DFT-LDA run on GaSnTe2 in P4/mmm finished: density of states within about 0.4 eV of the Fermi energy = 0.493 states/eV per atom
optB88-vdW run on ordered NbW0.5Mo0.5S4 in Pmm2, Ta substituting for Nb (site 2 of 2), 1 in 4 (remark: doubtful: the cells may differ in a second way, such as a distortion that only some of them made, so their differences needn't come from the stated change) finished: density of states within about 0.4 eV of the Fermi energy = 0.373 states/eV per atom
GGA-PBE run on K in Im-3m finished: density of states within about 0.4 eV of the Fermi energy = 0.774 states/eV per atom, free-carrier plasma energy averaged over all directions = 4.160 eV, (ρλ)_avg over directions = 22.42 10⁻¹⁶ Ω m² [experimental value: plasma energy = 3.72 eV (bcc, optical)]
GGA-PBE run on InGaNAs in R3m, neutral interstitial As, 28-atom cell (remark: doubtful) finished: density of states within about 0.4 eV of the Fermi energy = 0.183 states/eV per atom
r2SCAN meta-GGA run on Hf2CN in P-1, Cl substituting for C, 1 in 8 finished: density of states within about 0.4 eV of the Fermi energy = 0.240 states/eV per atom
PBE+D3(BJ) run on VMoS2Se2 in P3m1 finished: density of states within about 0.4 eV of the Fermi energy = 0.296 states/eV per atom, spin polarisation in the vicinity of the Fermi level = -19.90 %, maximum site-projected spin moment = 0.741 Bohr magnetons
PW91 run on InBAsBi in R3m, Se substituting for Bi, 14.3% Se (remark: doubtful) finished: density of states within about 0.4 eV of the Fermi energy = 0.136 states/eV per atom
rev-vdW-DF2 run on TiSeTe in P-6m2, Nb substituting for Ti (next to 6 Se), 12.5% Nb finished: density of states within about 0.4 eV of the Fermi energy = 0.733 states/eV per atom